Computed values

the learned potential PET-MAD, at its own relaxed structure and not DFT's predicts that CsRbNa2O4 [P-3m1] has a volume in a learned potential, at its own relaxed structure of 17.42 Å³ per atom, a formation energy in a learned potential, at its own relaxed structures of -1.159 eV per atom and an energy above rivals in a learned potential, at its own relaxed structures of 13 meV per atom.
the learned potential PET-MAD, at its own relaxed structure and not DFT's gives KLa3Zn4Te2 [R-3m] a volume in a learned potential, at its own relaxed structure of 29.01 Å³ per atom, a formation energy in a learned potential, at its own relaxed structures of -0.922 eV per atom and an energy above rivals in a learned potential, at its own relaxed structures of 48 meV per atom.
the learned potential PET-MAD, at its own relaxed structure and not DFT's predicts that HgIn2NbF6 [P-3] has a volume in a learned potential, at its own relaxed structure of 18.39 Å³ per atom, a formation energy in a learned potential, at its own relaxed structures of -2.351 eV per atom and an energy above rivals in a learned potential, at its own relaxed structures of 70 meV per atom.
the learned potential PET-MAD, at its own relaxed structure and not DFT's gives LaAu2Cd3 [P6/mmm] a volume in a learned potential, at its own relaxed structure of 22.35 Å³ per atom, a formation energy in a learned potential, at its own relaxed structures of -0.471 eV per atom and an energy above rivals in a learned potential, at its own relaxed structures of 27 meV per atom.
the learned potential PET-MAD, at its own relaxed structure and not DFT's gives Hf2SbN2 [I4/mmm] a volume in a learned potential, at its own relaxed structure of 17.33 Å³ per atom, a formation energy in a learned potential, at its own relaxed structures of -1.365 eV per atom and an energy above rivals in a learned potential, at its own relaxed structures of 139 meV per atom.
the learned potential PET-MAD, at its own relaxed structure and not DFT's gives Ti2Mo [I4/mmm] a volume in a learned potential, at its own relaxed structure of 16.62 Å³ per atom, a formation energy in a learned potential, at its own relaxed structures of -0.098 eV per atom and an energy above rivals in a learned potential, at its own relaxed structures of 37 meV per atom.
the learned potential PET-MAD, at its own relaxed structure and not DFT's predicts that Ba2Ca2Hg [Immm] has a volume in a learned potential, at its own relaxed structure of 44.76 Å³ per atom, a formation energy in a learned potential, at its own relaxed structures of -0.207 eV per atom and an energy above rivals in a learned potential, at its own relaxed structures of 56 meV per atom.
the learned potential PET-MAD, at its own relaxed structure and not DFT's predicts that Mo2Tc3B4C [P3m1] has a volume in a learned potential, at its own relaxed structure of 10.56 Å³ per atom, a formation energy in a learned potential, at its own relaxed structures of -0.300 eV per atom and an energy above rivals in a learned potential, at its own relaxed structures of 108 meV per atom.
the learned potential PET-OMATPES, at its own relaxed structure and not DFT's predicts that Sc4MgCo6Ge6 [Im-3m] has a volume in a learned potential, at its own relaxed structure of 14.86 Å³ per atom, a formation energy in a learned potential, at its own relaxed structures of -0.507 eV per atom and an energy above rivals in a learned potential, at its own relaxed structures of 47 meV per atom.
the learned potential PET-MAD, at its own relaxed structure and not DFT's gives TaReP [P-62m] a volume in a learned potential, at its own relaxed structure of 14.50 Å³ per atom, a formation energy in a learned potential, at its own relaxed structures of -0.528 eV per atom and an energy above rivals in a learned potential, at its own relaxed structures of 149 meV per atom.
the learned potential PET-MAD, at its own relaxed structure and not DFT's predicts that Li5Pt2P2 [R-3m] has a volume in a learned potential, at its own relaxed structure of 14.68 Å³ per atom, a formation energy in a learned potential, at its own relaxed structures of -0.710 eV per atom and an energy above rivals in a learned potential, at its own relaxed structures of 90 meV per atom.
the learned potential PET-MAD, at its own relaxed structure and not DFT's predicts that Sc3SiO [Pm-3m] has a volume in a learned potential, at its own relaxed structure of 15.75 Å³ per atom, a formation energy in a learned potential, at its own relaxed structures of -1.616 eV per atom and an energy above rivals in a learned potential, at its own relaxed structures of 118 meV per atom.
the learned potential PET-MAD, at its own relaxed structure and not DFT's gives BaIrN [P42/mmc] a volume in a learned potential, at its own relaxed structure of 21.04 Å³ per atom, a formation energy in a learned potential, at its own relaxed structures of -0.621 eV per atom and an energy above rivals in a learned potential, at its own relaxed structures of -55 meV per atom.
the learned potential PET-MAD, at its own relaxed structure and not DFT's gives Li6BaPd2 [P6/mmm] a volume in a learned potential, at its own relaxed structure of 19.20 Å³ per atom, a formation energy in a learned potential, at its own relaxed structures of -0.195 eV per atom and an energy above rivals in a learned potential, at its own relaxed structures of 73 meV per atom.